DFT results

Task: estimate the PBEsol+D3 result for GeSiO4 (Cc) (remark: doubtful: it includes the strain energy of another functional's geometry).
Answer: relative energy vs. the Cm ordering with 75% heteroatomic pairs -2.172 meV/atom